Cs2PbSnBr6 in Fm-3m, no. 225, uniaxially strained by +0.8% along [001] by LDA (remark: doubtful: the result may have an error that comes from the set-up or the analysis) → effective mass of electrons 0.12 mₑ
K3InCl6 in Fm-3m, no. 225, at p = 3 GPa by PBEsol → effective mass of electrons 0.45 mₑ
Li2TaNbO6 in R-3, no. 148 by RPBE → effective mass of electrons 0.64 mₑ
AuI in P42/ncm, no. 138 by LDA (VWN) → effective mass of electrons 0.48 mₑ
Sb2STe2 in R3m, no. 160 by PBEsol+D3(BJ) (remark: doubtful: the gap is so narrow that the bands may be inverted) → effective mass of electrons 0.14 mₑ
CoCrCl6, two-dimensional (2D) nanosheet by PBEsol → effective mass of electrons 3.46 mₑ
double perovskite Sr2GaTaO6 in Fm-3m, no. 225 by rSCAN → effective mass of electrons 1.12 mₑ
baddeleyite-type HfO2, -1% (001) biaxial strain by PBEsol → effective mass of electrons 1.44 mₑ
Al2PAs in Cc, no. 9 by PBEsol (remark: doubtful) → effective mass of electrons 0.31 mₑ
La3Ti2N3O4 in I-4m2, no. 119, -1.5% (001) biaxial strain by PBEsol → effective mass of electrons 0.41 mₑ
NaLiTaNbO6 in C2, no. 5, uniaxially strained by -0.5% along [001] by PBE (remark: doubtful) → effective mass of electrons 3.17 mₑ
Bi2FeAlO6 in R3, no. 146, +1.6% (11-20) biaxial strain by PBE (remark: doubtful) → effective mass of electrons 7.46 mₑ
GaB2AsSb2 in Imm2 by PBEsol (remark: doubtful: the gap is so narrow that the bands may be inverted) → effective mass of electrons 0.30 mₑ
InSc3N4 in P-6m2, no. 187, +2.25% shear deformation between [11-20] and [0001] by PBE → effective mass of electrons 0.24 mₑ
In2Al3As4Sb in R3m by PBEsol+D3 → effective mass of electrons 0.05 mₑ
NaNbSe2 in P63/mmc, no. 194 by r2SCAN → effective mass of electrons 0.54 mₑ
ZnGaAlO4 in Imma, -2.4% biaxial strain in the (001) plane by PBEsol → effective mass of electrons 0.30 mₑ
In2Ga5P7 in R3m, no. 160, -0.75% (0001) biaxial strain by PBE → effective mass of electrons 0.09 mₑ
HgZn2S2Se in Imm2, no. 44 by PBEsol → effective mass of electrons 0.08 mₑ
AlVO4 in P63mc by PBE → effective mass of electrons 3.01 mₑ
HgZn5S4Se2 in Cm, +1.5% biaxial strain in the (001) plane by PBE → effective mass of electrons 0.11 mₑ
Ag4ClI3 in P3m1, +2% uniaxial strain along [11-20] by PBE+D3(BJ) → effective mass of electrons 0.24 mₑ
Cs2AgBiIBr5 in I4mm, no. 107 by SCAN → effective mass of electrons 0.27 mₑ
Y2GeSiO7 in Cm, no. 8, uniaxially strained by -1.5% along [001] by PBE → effective mass of electrons 0.48 mₑ